Calculated properties

Task: estimate the HSE result for a Br dopant on a S site (BrS) (4-fold site) in barium cobalt sulfide (BaCo₂S₃) (Cmcm) (1 in every 12 substituted) (remark: doubtful: it includes the strain energy of another functional's geometry).
Answer: substitutional energy -0.97 eV

Q: What does MACE-MPA-0 (machine-learned potential) give for a Ru dopant on a Ga site (RuGa) in chalcopyrite AgGaS₂ (1 in every 10 substituted)?
A: The substitutional energy is 2.50 eV.

Task: estimate the HSE result for an Ag dopant on a Mg site (AgMg) (6-fold site) in majindeite (Mg₂Mo₃O₈) (1 in every 4 substituted) (remark: doubtful: it includes the strain energy of another functional's geometry).
Answer: substitutional energy 6.08 eV

Task: estimate the SCAN+rVV10 result for I substituting for Te in ZrInTe (P4/nmm) (1 in 8) (remark: doubtful: it includes the strain energy of another functional's geometry).
Answer: substitutional energy 0.25 eV

Task: estimate the r2SCAN+rVV10 result for a Ni dopant on an Al site (NiAl) in ZnAl₂O₄ spinel (Fd3̄m) (1 in every 16 substituted).
Answer: substitutional energy 5.96 eV

Task: estimate the HSE result for a Sb dopant on a Ge site (SbGe) in Sc₄GeTe₃ (Cmmm) (1 in every 4 substituted).
Answer: substitutional energy 0.03 eV

Task: estimate the r²SCAN result for a Pd dopant on a Si site (PdSi) in A15 Cr₃Si (1 in every 8 substituted).
Answer: substitutional energy 2.52 eV

Task: estimate the r2SCAN+SOC result for a S dopant on a Se site (SSe) (site 1 of 2) in Sc₈As₃PSe₄ (R3̄m) (1 in every 8 substituted).
Answer: substitutional energy -0.33 eV

Task: estimate the r²SCAN result for Hf substituting for Zr (next to 4 Co and 3 Ni) in Zr4CoNi3 (Pmm2) (1 in 16).
Answer: substitutional energy -0.07 eV

Task: estimate the r²SCAN result for Al substituting for Mg in Mg2C3 (C2/m) (1 in 24).
Answer: substitutional energy 1.87 eV

Task: estimate the r²SCAN result for a Na dopant on a Rb site (NaRb) in rubidium gold carbide (RbAuC₂) (P4/mmm) (1 in every 8 substituted).
Answer: substitutional energy 0.61 eV

Task: estimate the HSE result for a Cu dopant on a Zn site (CuZn) in Sc₂RuZn₂ intermetallic (I4/mmm) (1 in every 10 substituted).
Answer: substitutional energy -0.26 eV

Task: estimate the PET-OMat-S (machine-learned potential) result for a Cu dopant on a Mg site (CuMg) (next to 8 Mg and 6 Zn) in Mg₄Zn₃ intermetallic (R3̄) (1 in every 16 substituted).
Answer: substitutional energy -0.28 eV

Q: What does MACE-MPA-0 (machine-learned potential) give for a C dopant on a N site (CN) (site 3 of 4) in ordered Sc₀.₈₇₅Al₀.₁₂₅N (P2/m) (1 in every 16 substituted)?
A: The substitutional energy is 3.41 eV.

Task: estimate the GGA-PBEsol result for Cu substituting for Pt in CrPt2Au (P4/mmm) (1 in 16).
Answer: substitutional energy 0.34 eV

Task: estimate the rVV10 result for a Nb dopant on a Ta site (NbTa) in tantalum tungsten sulfide (TaWS₄) (Pmmn) (1 in every 4 substituted).
Answer: substitutional energy -0.06 eV

Q: What does HSE give for an As dopant on an Au site (As_{Au}) in A15 V₃Au (Pm3̄n) (1 in every 8 substituted)?
A: The substitutional energy is -2.73 eV.

Q: What does r2SCAN+SOC give for Ta substituting for Sc in ScRhPt2 (P4/mmm) (1 in 8) (remark: doubtful: it includes the strain energy of another functional's geometry)?
A: The substitutional energy is 0.42 eV.

Q: What does SevenNet-l3i5+D3(BJ) (machine-learned potential) give for Si substituting for B in Be2H4BNO3F2 (R3) (1 in 4)?
A: The substitutional energy is 1.77 eV.

Task: estimate the MACE-MPA-0 (machine-learned potential) result for a Rb dopant on a Cs site (RbCs) (site 1 of 2) in cesium rhodium fluoride (Cs₃RhF₆) (R3̄) (1 in every 9 substituted).
Answer: substitutional energy -0.13 eV

Q: What does GGA-PBEsol give for a P dopant on a Mg site (PMg) in lithium niobate-type MgTiO₃ (1 in every 8 substituted)?
A: The substitutional energy is 5.42 eV.

Task: estimate the TM result for a vanadium dopant on an Ir site in rutile IrO₂ (1 in every 8 substituted) (remark: doubtful: it includes the strain energy of another functional's geometry).
Answer: substitutional energy -4.58 eV

Task: estimate the LAK result for a Be dopant on a Mg site (BeMg) (site 1 of 2) in magnesium lead sulfide (Mg₃Pb₅S₈) (Amm2) (1 in every 6 substituted) (remark: doubtful: it includes the strain energy of another functional's geometry).
Answer: substitutional energy 1.48 eV

Q: What does r2SCAN-L give for a Zr dopant on a Sc site (ZrSc) in Sc₂Hf₂Co₃ intermetallic (R3̄m) (1 in every 8 substituted) (remark: doubtful: it includes the strain energy of another functional's geometry)?
A: The substitutional energy is 0.22 eV.